- ordered InSb₀.₅P₀.₅ in P4̄m2: revPBE+D3(BJ) mixing energy relative to InSb and InP in the F4̄3m structure 46.85 meV atom⁻¹